Relaxed structures from a DFT study of a Si dangling bond (backed by two Si and one O) near the interface of SiO2 on Si(001) (model 3)

They can include metastable forms and reference structures, such as a clean host or a free molecule. Learned potentials proposed many of the starting structures, and made any amorphous part.

A reaction's end (H7O69Si133, charge +1), relaxed in r2SCAN:
209
Lattice="10.8886 0 0 0 10.8886 0 0.5359 0.1607 30.0152" pbc="T T T"
O 2.799 8.222 0.137
O 8.29 2.73 0.235
Si 4.662 3.855 0.475
Si 1.602 7.187 0.581
Si 3.929 9.347 0.596
Si 1.316 1.343 0.716
Si 7.45 7.4 0.746
Si 9.137 9.128 0.732
Si 7.26 1.55 0.754
Si 9.41 3.797 0.821
H 3.282 4.538 1.006
Si 5.574 8.241 1.916
Si 2.829 0.054 1.96
Si 8.318 5.547 1.96
Si 0.063 8.255 1.985
Si 5.728 2.722 2.144
Si 2.623 5.602 2.054
Si 8.297 10.852 2.095
Si 10.899 2.628 2.164
Si 4.258 6.809 3.293
Si 4.195 1.383 3.357
Si 1.409 4.074 3.391
Si 6.997 4.208 3.419
Si 9.7 6.811 3.384
Si 1.454 9.598 3.35
Si 6.828 9.583 3.409
Si 9.615 1.28 3.525
Si 2.843 2.754 4.722
Si 2.832 8.178 4.653
Si 8.265 8.188 4.698
Si 5.525 0.051 4.781
Si 8.283 2.752 4.775
Si 0.117 5.464 4.785
Si 5.555 5.48 4.753
Si 0.134 10.864 4.824
Si 1.486 1.387 6.112
Si 6.904 1.408 6.125
Si 4.197 4.111 6.099
Si 9.654 4.085 6.135
Si 1.509 6.832 6.088
Si 6.924 6.844 6.101
Si 4.166 9.532 6.082
Si 9.62 9.511 6.12
Si 11.015 2.728 7.488
Si 5.551 2.76 7.473
Si 2.85 5.473 7.468
Si 8.278 5.458 7.456
Si 5.548 8.199 7.455
Si 11.005 8.162 7.454
Si 2.825 10.896 7.458
Si 8.277 10.912 7.464
Si 4.188 1.384 8.8
Si 9.639 1.37 8.848
Si 1.495 4.093 8.825
Si 6.926 4.106 8.833
Si 4.21 6.833 8.841
Si 9.657 6.797 8.811
Si 1.459 9.537 8.818
Si 6.901 9.563 8.822
Si 8.275 8.164 10.133
Si 2.859 2.737 10.185
Si 8.276 2.742 10.207
Si 11.013 5.434 10.173
Si 5.58 5.466 10.194
Si 2.828 8.196 10.189
Si 5.534 10.942 10.169
Si 11.003 10.887 10.196
Si 1.504 1.364 11.534
Si 1.489 6.781 11.53
Si 6.952 6.823 11.547
Si 9.61 9.503 11.508
Si 4.179 9.597 11.537
Si 6.864 1.407 11.559
Si 4.232 4.096 11.555
Si 9.665 4.096 11.562
Si 10.947 8.093 12.84
Si 5.569 8.23 12.828
Si 8.2 10.851 12.821
Si 11.045 2.716 12.879
Si 2.893 5.459 12.905
Si 8.311 5.461 12.934
Si 5.552 2.781 13
Si 2.839 10.933 12.962
Si 9.583 1.317 14.083
Si 1.419 9.439 14.136
Si 1.551 4.062 14.243
Si 4.27 6.897 14.214
Si 9.655 6.797 14.343
Si 6.877 9.531 14.268
Si 4.193 1.416 14.394
Si 6.96 4.163 14.357
Si 10.875 10.755 15.396
Si 8.367 2.681 15.55
Si 2.804 8.181 15.527
Si 11.09 5.395 15.606
Si 5.756 5.764 15.658
Si 8.26 8.204 15.65
Si 5.57 10.906 15.689
Si 3.04 2.98 15.77
O 1.064 0.899 16.08
Si 10.103 3.648 16.799
Si 7.254 1.152 16.941
Si 4.209 4.636 16.878
Si 1.783 6.569 16.899
Si 3.99 9.633 16.899
Si 9.4 9.765 16.925
Si 0.817 2.007 17.239
O 2.331 2.607 17.26
Si 6.91 7.132 17.251
O 3.006 5.617 17.434
O 8.338 10.912 17.449
H 3.082 10.564 17.627
O 6.731 1.99 18.239
O 5.001 4.01 18.153
H 9.71 4.019 18.17
O 1.07 7.223 18.206
O 9.98 9 18.256
Si 5.373 8.53 18.38
O 11.184 1.19 18.535
Si 6.296 3.404 18.894
O 7.545 4.449 18.899
O 9.555 6.431 18.937
Si 10.609 7.673 18.96
Si 7.979 6.014 19.117
O 5.988 9.807 19.236
O 4.773 7.497 19.518
Si 10.912 1.203 20.125
O 5.831 3.127 20.4
O 9.323 1.135 20.491
O 11.034 8.095 20.463
O 0.657 2.571 20.672
O 7.712 6.312 20.706
Si 5.654 10.376 20.722
O 0.705 10.745 20.731
O 4.679 0.772 20.762
O 3.248 2.922 21.038
Si 4.56 7.641 21.123
Si 4.718 2.319 21.241
O 1.582 4.936 21.386
Si 10.95 9.414 21.398
O 7.044 10.841 21.378
O 3.034 7.235 21.464
O 4.916 9.174 21.533
Si 8.599 0.218 21.626
Si 1.768 3.316 21.566
O 9.375 9.688 21.68
O 5.51 6.649 21.97
Si 7.009 6.085 22.152
Si 2.329 6.043 22.296
O 7.001 4.527 22.625
O 5.226 2.489 22.776
O 0.835 9.15 22.785
O 8.739 0.956 23.05
O 1.489 2.817 23.078
O 3.474 5.21 23.089
O 7.713 6.942 23.337
O 1.362 6.663 23.428
Si 6.222 3.476 23.591
H 1.961 3.229 23.808
Si 0.689 8.036 23.94
O 10.034 7.731 24.21
Si 8.108 1.195 24.504
O 7.216 2.547 24.468
O 5.354 4.352 24.648
Si 3.939 5.117 24.618
Si 8.607 7.187 24.656
O 7.226 10.783 24.961
O 2.773 4.231 25.331
O 4.078 6.581 25.28
O 1.355 8.569 25.299
O 9.357 1.426 25.508
O 8.769 5.777 25.462
O 7.983 8.311 25.655
O 5.473 8.817 25.754
H 2.847 10.555 25.819
Si 6.937 9.513 25.93
O 0.799 2.683 26.158
Si 4.559 7.64 26.403
Si 2.161 9.405 26.417
Si 10.191 2.227 26.62
Si 2.081 3.548 26.613
Si 9.02 5.176 26.937
O 9.389 3.597 26.974
O 3.265 8.37 27.052
O 3.181 2.57 27.295
O 5.379 4.075 27.353
O 5.464 1.333 27.549
O 5.388 6.77 27.516
O 7.022 10.082 27.461
O 10.246 6.011 27.631
O 1.132 9.951 27.551
O 1.694 4.72 27.655
O 7.654 5.373 27.785
O 10.377 1.194 27.863
Si 4.676 2.702 27.865
Si 6.069 5.395 28.017
Si 6.197 0.178 28.441
Si 0.603 5.509 28.542
Si 11.074 10.788 28.555
O 9.969 9.778 29.194
O 1.384 6.722 29.284
H 7.692 7.3 29.334
O 5.097 10.199 29.265
O 7.182 0.949 29.465
O 4.644 2.871 29.495
O 10.887 4.47 29.614
O 5.815 5.249 29.642
O 1.039 0.406 29.831
H 2.427 2.503 29.817

A reaction's end (H7O69Si133, charge +1), relaxed in r2SCAN:
209
Lattice="10.8886 0 0 0 10.8886 0 0.5359 0.1607 30.0152" pbc="T T T"
H 1.641 2.578 0.079
O 8.327 2.707 0.227
O 2.822 8.195 0.153
Si 1.522 1.207 0.584
Si 4.397 4.091 0.619
Si 1.664 7.104 0.6
Si 3.967 9.292 0.609
Si 7.489 7.432 0.742
Si 7.245 1.571 0.759
Si 9.387 3.821 0.804
Si 9.203 9.156 0.778
H 0.346 1.438 1.642
Si 2.828 5.413 1.83
Si 5.6 8.207 1.936
Si 8.312 5.563 1.961
Si 0.12 8.212 1.988
Si 2.916 10.895 2.012
Si 5.688 2.787 2.053
Si 8.285 10.872 2.115
Si 10.737 2.773 2.394
Si 1.537 4.102 3.347
Si 4.221 6.773 3.26
Si 4.264 1.412 3.356
Si 6.974 4.196 3.401
Si 9.723 6.8 3.384
Si 1.452 9.591 3.36
Si 6.841 9.568 3.421
Si 9.529 1.268 3.636
Si 2.857 8.17 4.642
Si 2.869 2.731 4.725
Si 5.548 5.489 4.733
Si 8.283 8.172 4.703
Si 5.539 0.041 4.789
Si 8.23 2.786 4.83
Si 0.155 5.435 4.753
Si 0.141 10.864 4.844
Si 1.5 1.384 6.12
Si 4.212 4.108 6.097
Si 9.676 4.09 6.134
Si 1.524 6.824 6.074
Si 6.927 6.833 6.096
Si 4.173 9.523 6.083
Si 9.628 9.499 6.129
Si 6.886 1.399 6.16
Si 0.136 2.724 7.491
Si 5.541 2.758 7.494
Si 2.86 5.467 7.463
Si 8.29 5.458 7.454
Si 11.016 8.146 7.451
Si 5.558 8.192 7.454
Si 2.835 10.887 7.462
Si 8.285 10.906 7.473
Si 4.183 1.377 8.814
Si 1.502 4.092 8.825
Si 6.939 4.101 8.834
Si 4.218 6.826 8.84
Si 9.662 6.794 8.816
Si 1.467 9.525 8.818
Si 6.906 9.556 8.827
Si 9.649 1.365 8.851
Si 8.281 8.16 10.138
Si 2.858 2.733 10.194
Si 8.283 2.736 10.21
Si 11.018 5.429 10.175
Si 5.589 5.46 10.194
Si 2.836 8.187 10.191
Si 5.538 10.935 10.173
Si 11.011 10.877 10.196
Si 1.506 1.356 11.538
Si 1.496 6.774 11.532
Si 6.957 6.817 11.55
Si 9.616 9.498 11.511
Si 4.184 9.589 11.54
Si 6.869 1.401 11.561
Si 4.239 4.09 11.556
Si 9.671 4.09 11.564
Si 10.953 8.086 12.842
Si 5.573 8.222 12.831
Si 8.203 10.844 12.823
Si 11.049 2.708 12.882
Si 2.9 5.452 12.908
Si 8.316 5.454 12.936
Si 5.557 2.774 13.003
Si 2.844 10.926 12.964
Si 9.585 1.311 14.083
Si 1.426 9.43 14.138
Si 1.558 4.054 14.244
Si 4.276 6.889 14.219
Si 9.659 6.791 14.345
Si 6.88 9.525 14.271
Si 4.198 1.408 14.397
Si 6.964 4.158 14.36
Si 10.88 10.749 15.392
Si 8.371 2.675 15.549
Si 2.812 8.175 15.532
Si 11.096 5.388 15.605
Si 5.76 5.756 15.664
Si 8.262 8.197 15.651
Si 5.574 10.899 15.693
Si 3.045 2.972 15.774
O 1.069 0.897 16.069
Si 10.107 3.643 16.798
Si 7.259 1.147 16.94
Si 4.215 4.627 16.885
Si 1.789 6.56 16.899
Si 3.994 9.627 16.909
Si 9.404 9.76 16.921
Si 0.818 1.999 17.233
O 2.333 2.598 17.262
Si 6.912 7.129 17.257
O 3.011 5.608 17.437
O 8.343 10.906 17.448
H 3.082 10.559 17.629
O 6.74 1.988 18.238
O 5.007 4.005 18.163
H 9.711 4.012 18.169
O 1.073 7.213 18.204
O 9.984 8.991 18.248
Si 5.379 8.527 18.393
O 11.176 1.173 18.519
Si 6.306 3.4 18.899
O 7.551 4.448 18.909
O 9.556 6.421 18.934
Si 10.61 7.663 18.953
Si 7.98 6.014 19.125
O 5.999 9.803 19.247
O 4.785 7.494 19.534
Si 10.912 1.198 20.11
O 5.85 3.114 20.406
O 9.325 1.144 20.488
O 11.028 8.088 20.455
O 0.67 2.565 20.641
O 7.718 6.322 20.715
Si 5.662 10.376 20.732
O 0.7 10.739 20.719
O 4.68 0.766 20.769
O 3.261 2.911 21.019
Si 4.57 7.643 21.14
Si 4.729 2.313 21.243
O 1.619 4.926 21.327
Si 10.937 9.41 21.381
O 7.044 10.862 21.388
Si 1.781 3.311 21.534
O 3.042 7.242 21.478
O 4.929 9.175 21.547
Si 8.602 0.229 21.626
O 9.362 9.69 21.66
O 5.52 6.656 21.993
Si 7.023 6.096 22.167
Si 2.321 6.032 22.27
O 7.009 4.536 22.627
O 5.221 2.502 22.78
O 0.807 9.14 22.772
O 1.488 2.829 23.048
O 8.759 0.961 23.053
O 3.453 5.223 23.106
O 1.272 6.617 23.342
O 7.737 6.946 23.354
Si 6.22 3.49 23.592
H 1.973 3.221 23.78
Si 0.677 8.004 23.905
O 10.036 7.755 24.286
Si 8.098 1.202 24.495
O 7.221 2.561 24.458
O 5.359 4.37 24.649
Si 3.933 5.116 24.631
Si 8.595 7.211 24.696
O 7.192 10.797 24.918
O 1.472 8.484 25.207
O 2.788 4.197 25.332
O 4.055 6.572 25.312
O 9.322 1.422 25.532
O 8.739 5.811 25.524
O 7.954 8.349 25.668
O 5.442 8.827 25.725
H 2.836 10.554 25.786
Si 6.891 9.546 25.909
O 0.761 2.708 26.121
Si 2.163 9.379 26.348
Si 4.548 7.651 26.411
Si 10.168 2.246 26.617
Si 2.038 3.567 26.606
O 9.366 3.608 26.994
Si 8.964 5.182 26.993
O 3.261 8.396 27.064
O 3.08 2.598 27.381
O 5.266 4.133 27.42
O 1.008 9.884 27.374
O 6.946 10.169 27.421
O 5.396 6.819 27.53
O 1.623 4.78 27.588
O 5.367 1.428 27.725
O 10.16 6.016 27.742
O 7.592 5.338 27.83
O 10.404 1.219 27.864
Si 4.556 2.796 28.006
Si 6.009 5.427 28.085
Si 6.16 0.22 28.472
Si 11.133 10.788 28.457
Si 0.579 5.521 28.563
O 1.368 6.727 29.299
H 7.738 7.337 29.326
O 10.076 9.874 29.273
O 5.101 10.189 29.293
O 1.376 0.388 29.529
O 7.211 0.922 29.479
O 4.41 3.06 29.609
O 10.954 4.428 29.646
O 5.751 5.333 29.695

A reaction's end (H7O69Si133, charge +1), relaxed in r2SCAN:
209
Lattice="10.8886 0 0 0 10.8886 0 0.5359 0.1607 30.0152" pbc="T T T"
O 2.821 8.184 0.142
O 8.332 2.703 0.243
Si 1.045 1.559 0.494
Si 4.369 4.087 0.615
Si 1.661 7.089 0.584
Si 3.985 9.251 0.603
Si 7.46 7.374 0.742
Si 9.142 9.097 0.729
Si 7.254 1.558 0.755
Si 9.404 3.809 0.834
H 2.458 1.009 1.035
Si 2.821 5.411 1.839
Si 0.088 8.193 1.943
Si 5.681 2.771 2.03
Si 8.306 5.535 1.973
Si 5.603 8.178 1.952
Si 3.005 10.789 2.122
Si 8.295 10.837 2.082
Si 10.889 2.665 2.225
Si 1.512 4.1 3.33
Si 4.22 6.755 3.262
Si 4.292 1.414 3.386
Si 6.972 4.167 3.395
Si 9.719 6.791 3.378
Si 1.402 9.568 3.35
Si 6.851 9.56 3.412
Si 9.612 1.246 3.522
Si 2.867 8.169 4.629
Si 2.859 2.742 4.712
Si 0.166 5.436 4.741
Si 5.556 5.47 4.731
Si 8.288 8.165 4.698
Si 5.568 0.028 4.801
Si 8.291 2.745 4.757
Si 0.135 10.861 4.839
Si 1.508 1.379 6.107
Si 6.935 1.403 6.133
Si 4.214 4.101 6.092
Si 9.683 4.078 6.103
Si 1.522 6.827 6.064
Si 6.933 6.824 6.088
Si 4.179 9.521 6.077
Si 9.628 9.494 6.126
Si 8.3 5.444 7.435
Si 0.134 8.148 7.447
Si 5.564 8.184 7.447
Si 0.14 2.722 7.475
Si 5.567 2.752 7.469
Si 2.865 5.47 7.453
Si 2.842 10.887 7.455
Si 8.295 10.902 7.472
Si 4.203 1.376 8.796
Si 9.66 1.365 8.846
Si 1.507 4.09 8.813
Si 6.949 4.099 8.824
Si 4.224 6.823 8.835
Si 9.669 6.785 8.802
Si 1.475 9.526 8.813
Si 6.911 9.553 8.819
Si 8.289 8.154 10.127
Si 2.872 2.733 10.176
Si 8.292 2.735 10.204
Si 11.025 5.427 10.167
Si 5.598 5.457 10.186
Si 2.843 8.187 10.186
Si 5.547 10.933 10.167
Si 11.021 10.879 10.192
Si 1.519 1.359 11.529
Si 4.246 4.09 11.548
Si 1.501 6.774 11.526
Si 6.964 6.817 11.544
Si 9.623 9.496 11.502
Si 4.191 9.59 11.535
Si 6.877 1.401 11.555
Si 9.678 4.09 11.559
Si 10.959 8.087 12.838
Si 5.581 8.224 12.827
Si 8.213 10.844 12.817
Si 11.059 2.71 12.875
Si 2.907 5.453 12.901
Si 8.323 5.456 12.932
Si 5.565 2.776 12.997
Si 2.852 10.928 12.96
Si 9.595 1.313 14.078
Si 1.43 9.434 14.134
Si 1.564 4.057 14.241
Si 4.281 6.892 14.214
Si 9.665 6.793 14.343
Si 6.889 9.527 14.267
Si 4.205 1.413 14.393
Si 6.97 4.161 14.356
Si 10.885 10.752 15.394
Si 8.379 2.677 15.546
Si 2.814 8.176 15.528
Si 11.102 5.391 15.605
Si 5.766 5.761 15.662
Si 8.268 8.199 15.652
Si 5.582 10.904 15.688
Si 3.05 2.975 15.771
O 1.072 0.895 16.081
Si 10.114 3.645 16.798
Si 7.266 1.151 16.94
Si 4.219 4.632 16.881
Si 1.791 6.566 16.903
Si 3.999 9.634 16.897
Si 9.409 9.762 16.923
Si 0.826 2.002 17.241
O 2.34 2.602 17.26
Si 6.915 7.135 17.26
O 3.015 5.612 17.437
O 8.349 10.91 17.448
H 3.088 10.567 17.617
O 6.747 1.994 18.238
O 5.013 4.009 18.157
H 9.714 4.021 18.166
O 1.075 7.215 18.212
O 9.992 8.998 18.252
Si 5.378 8.539 18.386
O 11.192 1.183 18.537
Si 6.311 3.406 18.897
O 7.557 4.454 18.907
O 9.559 6.435 18.953
Si 10.617 7.674 18.965
Si 7.983 6.02 19.132
O 5.991 9.82 19.238
O 4.775 7.512 19.528
Si 10.915 1.215 20.127
O 5.848 3.128 20.404
O 9.326 1.157 20.493
O 11.039 8.108 20.465
O 0.665 2.589 20.654
O 7.71 6.318 20.721
Si 5.65 10.398 20.721
O 0.699 10.758 20.75
O 4.667 0.788 20.754
O 3.254 2.953 21.013
Si 4.559 7.665 21.133
Si 4.716 2.335 21.235
O 1.586 4.955 21.383
Si 10.933 9.424 21.401
O 7.035 10.88 21.376
O 3.033 7.258 21.474
O 4.913 9.199 21.536
Si 8.594 0.238 21.622
Si 1.774 3.335 21.55
O 9.353 9.698 21.659
O 5.511 6.681 21.986
Si 7.005 6.105 22.169
Si 2.328 6.061 22.3
O 6.977 4.548 22.642
O 5.206 2.506 22.775
O 0.788 9.156 22.804
O 8.746 0.962 23.054
O 1.502 2.821 23.057
O 3.475 5.234 23.095
O 1.348 6.673 23.424
O 7.715 6.956 23.356
Si 6.198 3.489 23.599
H 1.965 3.232 23.792
Si 0.671 8.036 23.955
O 10.029 7.713 24.275
Si 8.079 1.198 24.494
O 7.205 2.558 24.457
Si 3.916 5.113 24.631
O 5.33 4.347 24.67
Si 8.581 7.202 24.695
O 7.173 10.793 24.914
O 2.733 4.215 25.302
O 4.04 6.564 25.321
O 1.366 8.575 25.298
O 9.3 1.408 25.54
O 8.701 5.798 25.52
O 7.959 8.353 25.666
O 5.439 8.811 25.719
H 2.838 10.574 25.832
Si 6.883 9.54 25.906
O 0.747 2.678 26.131
Si 4.545 7.642 26.415
Si 2.161 9.413 26.419
Si 10.149 2.228 26.625
Si 2.024 3.554 26.584
O 9.358 3.599 26.994
Si 8.958 5.175 26.987
O 3.261 8.389 27.069
O 3.107 2.589 27.302
O 5.282 4.122 27.428
O 6.927 10.162 27.417
O 5.397 6.81 27.531
O 1.617 4.743 27.597
O 1.121 9.952 27.551
O 10.172 6.018 27.695
O 5.36 1.427 27.752
O 7.599 5.335 27.845
O 10.37 1.197 27.876
Si 4.543 2.796 28.003
Si 6.013 5.42 28.093
Si 6.162 0.217 28.477
Si 0.571 5.52 28.545
Si 11.032 10.759 28.537
O 9.939 9.748 29.177
O 1.382 6.72 29.27
H 7.686 7.293 29.331
O 5.107 10.19 29.313
O 7.229 0.916 29.467
H 2.045 2.62 29.456
O 4.331 3.086 29.598
O 10.909 4.464 29.638
O 5.744 5.322 29.701
O 0.986 0.37 29.855

A reaction's end (H7O69Si133, charge +1), relaxed in r2SCAN:
209
Lattice="10.8886 0 0 0 10.8886 0 0.5359 0.1607 30.0152" pbc="T T T"
O 8.169 2.774 0.129
O 2.798 8.208 0.144
Si 1.31 1.203 0.644
Si 4.422 4.111 0.613
Si 1.645 7.123 0.597
Si 3.92 9.329 0.599
Si 7.196 1.578 0.736
Si 9.321 3.777 0.748
Si 9.161 9.131 0.747
Si 7.471 7.399 0.751
Si 2.888 5.482 1.822
Si 5.592 8.243 1.911
Si 2.834 0.034 1.986
Si 10.634 2.308 1.982
Si 8.318 5.529 1.966
Si 0.097 8.224 1.974
Si 5.661 2.777 2.061
Si 8.29 10.882 2.077
H 0.865 3.381 2.424
Si 4.227 1.394 3.334
Si 4.261 6.813 3.275
Si 6.977 4.173 3.396
Si 9.714 6.804 3.366
Si 1.462 9.569 3.358
Si 6.84 9.586 3.403
Si 1.697 4.298 3.475
Si 9.559 1.219 3.637
Si 2.887 2.723 4.742
Si 5.568 5.485 4.73
Si 2.863 8.17 4.652
Si 8.28 8.181 4.688
Si 5.533 0.052 4.774
Si 8.262 2.77 4.799
Si 0.137 5.474 4.774
Si 0.161 10.827 4.851
Si 1.493 1.384 6.122
Si 6.903 1.4 6.139
Si 4.229 4.117 6.106
Si 9.682 4.079 6.128
Si 1.536 6.836 6.093
Si 6.936 6.838 6.091
Si 4.18 9.531 6.081
Si 9.628 9.489 6.134
Si 8.3 5.459 7.446
Si 0.138 2.724 7.496
Si 5.563 2.757 7.488
Si 2.865 5.465 7.471
Si 5.562 8.193 7.451
Si 11.019 8.15 7.465
Si 2.843 10.894 7.46
Si 8.285 10.903 7.468
Si 4.196 1.381 8.809
Si 1.508 4.088 8.83
Si 6.95 4.106 8.832
Si 4.224 6.829 8.841
Si 9.67 6.788 8.819
Si 1.474 9.534 8.82
Si 6.91 9.555 8.826
Si 9.648 1.362 8.85
Si 8.286 8.158 10.137
Si 2.869 2.732 10.193
Si 8.289 2.737 10.21
Si 11.025 5.426 10.178
Si 5.596 5.462 10.193
Si 2.841 8.191 10.191
Si 5.544 10.935 10.171
Si 11.015 10.881 10.197
Si 1.513 1.357 11.538
Si 1.501 6.776 11.532
Si 9.621 9.498 11.509
Si 4.189 9.591 11.54
Si 6.873 1.403 11.56
Si 4.246 4.093 11.555
Si 9.677 4.089 11.566
Si 6.963 6.818 11.55
Si 10.957 8.088 12.842
Si 5.578 8.224 12.83
Si 8.208 10.845 12.821
Si 11.055 2.708 12.882
Si 2.906 5.454 12.907
Si 8.32 5.455 12.937
Si 5.562 2.775 13.003
Si 2.849 10.926 12.965
Si 9.59 1.312 14.082
Si 1.43 9.431 14.139
Si 1.564 4.056 14.244
Si 4.28 6.892 14.219
Si 9.664 6.793 14.344
Si 6.885 9.526 14.269
Si 4.202 1.41 14.397
Si 6.968 4.159 14.36
Si 10.883 10.75 15.392
Si 8.376 2.676 15.549
Si 2.816 8.176 15.533
Si 11.101 5.391 15.603
Si 5.763 5.758 15.663
Si 8.265 8.198 15.651
Si 5.578 10.9 15.691
Si 3.048 2.972 15.775
O 1.072 0.898 16.069
Si 10.111 3.646 16.796
Si 7.263 1.147 16.939
Si 4.218 4.628 16.885
Si 1.792 6.562 16.9
Si 3.999 9.63 16.908
Si 9.407 9.761 16.92
Si 0.819 2 17.233
O 2.335 2.598 17.262
Si 6.914 7.13 17.257
O 3.014 5.609 17.437
O 8.346 10.906 17.445
H 3.087 10.565 17.624
O 6.74 1.987 18.235
O 5.009 4.005 18.161
H 9.717 4.017 18.166
O 1.073 7.212 18.205
O 9.986 8.99 18.246
Si 5.382 8.53 18.394
O 11.169 1.175 18.516
Si 6.309 3.399 18.897
O 7.555 4.446 18.899
O 9.556 6.423 18.936
Si 10.61 7.664 18.954
Si 7.981 6.011 19.124
O 6.003 9.806 19.245
O 4.785 7.499 19.535
Si 10.911 1.205 20.11
O 5.855 3.117 20.404
O 9.327 1.158 20.495
O 11.027 8.092 20.455
O 0.679 2.572 20.629
O 7.71 6.312 20.711
Si 5.662 10.384 20.728
O 0.697 10.744 20.715
O 4.678 0.772 20.756
O 3.266 2.924 21.015
Si 4.569 7.65 21.142
Si 4.73 2.317 21.239
O 1.616 4.935 21.326
Si 10.932 9.416 21.379
O 7.042 10.876 21.384
Si 1.783 3.319 21.529
O 3.04 7.25 21.477
O 4.929 9.183 21.544
Si 8.601 0.238 21.628
O 9.357 9.696 21.652
O 5.519 6.664 21.995
Si 7.019 6.095 22.167
Si 2.317 6.042 22.271
O 6.996 4.538 22.637
O 5.222 2.495 22.776
O 0.799 9.15 22.772
O 1.487 2.829 23.039
O 8.757 0.96 23.06
O 3.447 5.233 23.106
O 1.264 6.629 23.339
O 7.748 6.949 23.341
Si 6.21 3.485 23.597
H 1.957 3.227 23.778
Si 0.674 8.017 23.908
O 10.034 7.771 24.299
Si 8.091 1.198 24.502
O 7.214 2.557 24.462
Si 3.916 5.111 24.635
O 5.336 4.355 24.651
Si 8.594 7.21 24.691
O 7.184 10.79 24.915
O 1.48 8.501 25.201
O 2.754 4.197 25.319
O 4.04 6.56 25.327
O 9.311 1.412 25.547
O 8.742 5.802 25.504
O 7.933 8.337 25.664
O 5.421 8.823 25.707
H 2.819 10.571 25.831
Si 6.873 9.537 25.901
O 0.759 2.681 26.144
Si 4.535 7.652 26.413
Si 2.148 9.383 26.367
Si 10.161 2.228 26.636
Si 2.034 3.556 26.606
O 9.369 3.605 26.995
Si 8.972 5.182 26.977
O 3.249 8.393 27.071
O 3.105 2.603 27.355
O 5.28 4.153 27.413
O 0.978 9.864 27.387
O 6.914 10.156 27.413
O 5.4 6.835 27.531
O 1.623 4.763 27.598
O 5.386 1.452 27.725
O 10.174 6.023 27.707
O 7.604 5.357 27.816
O 10.383 1.199 27.886
Si 4.567 2.816 28.001
Si 6.022 5.444 28.079
Si 6.128 0.208 28.461
Si 11.068 10.735 28.478
Si 0.572 5.517 28.552
O 9.964 9.791 29.208
O 1.369 6.711 29.303
H 7.735 7.313 29.332
O 5.042 10.194 29.263
O 7.175 0.858 29.505
O 1.226 0.249 29.647
O 4.425 3.104 29.598
O 10.906 4.443 29.631
O 5.779 5.354 29.695
H 2.327 2.511 29.881
